First-principles data

Pt(001) on Al2SiO5(001) (andalusite structure)
functional: r²SCAN+rVV10
interface distance d$_{int}$: 1.95 Å

ScPt on diamond(110)
functional: r²SCAN with HSE06 band edges
remark: this method failed its lab check
Schottky barrier to the conduction band: 4.35 eV
Schottky barrier to the valence band: 0.94 eV

In0.8125Al0.1875Sb/In0.6875Al0.3125As0.8125Sb0.1875 on InP0.4375Sb0.5625(001)
functional: HSE06 + spin-orbit coupling
conduction band lineup (second layer measured from the first layer): -0.561 eV
valence band lineup (first layer measured from the second layer): 0.470 eV
theoretical E$_g$(first layer): 0.488 eV
theoretical E$_g$(second layer): 0.396 eV

rhombohedral InSe(0001)/BAs(111)B
functional: r²SCAN+rVV10
separation work: 0.23 J/m²
minimum interfacial distance: 3.63 Å

β-Ga$_2$O$_3$(001)–Nb$_3$Au interface
functional: r²SCAN with HSE06 band edges
remark: this method failed its lab check
Schottky barrier to the conduction band: 0.05 eV
Schottky barrier to the valence band: 4.13 eV

crystalline RhRu on an a-Al$_2$O$_3$ substrate
functional: DFT (r2SCAN)
remark: a learned potential made the glass
vacuum work function of the separated metal slab: 5.102 eV
ideal work of separation with unrelaxed surfaces: 1.386 J/m²

Ca$_3$Ti$_2$O$_7$(100) on Sr$_2$ZnN$_2$(001)
functional: r²SCAN+rVV10 with HSE06 band edges
valence band lineup (film measured from the substrate): -2.23 eV
conduction band lineup (film measured from the substrate): 0.18 eV

film of TiC(100) on AgSbF$_6$(100)
functional: r²SCAN+rVV10 with HSE06 band edges
remark: this method failed a lab check: a barrier's change between two metals on one substrate
Schottky barrier to the conduction band: 0.07 eV
Schottky barrier to the valence band: 3.26 eV

BaPd(010)/Mg$_4$Nb$_2$O$_9$(0001)
functional: r²SCAN+rVV10
remark: this method failed a lab check: work of separation
separation work: 1.24 J/m²

SrN$_2$O$_6$(111) on InSe(0001) [P-6m2]
functional: r²SCAN+rVV10 with HSE06 band edges
valence band lineup (film measured from the substrate): -4.22 eV
conduction band lineup (film measured from the substrate): 0.46 eV

Ca$_3$Ni on an a-ZrO$_2$ substrate
functional: r²SCAN with HSE06 band edges
remark: a learned potential made the glass; doubtful
Schottky barrier to the valence band: 4.383 eV

ZrSi(001)/Si(111) contact with Ga dopant atoms on interfacial Si sites, areal density 1.95 × 10¹⁴ cm⁻²
functional: hybrid DFT (HSE06)
remark: the contact is strongly strained; an idealized interface; the same calculation in r2SCAN failed its lab check
total energy with the impurity replacing Si in the interior of Si minus that with it at the main interface site: 1.08 eV
energy at the substitutional site in the third Si atomic layer relative to the main interface site: 0.54 eV
E$_{rel}$ (substitutional, Si atomic layer 2, main interface site = 0): 0.00 eV
energy change on moving the impurity from the main interface site to the Si site in the bulk of ZrSi: 0.70 eV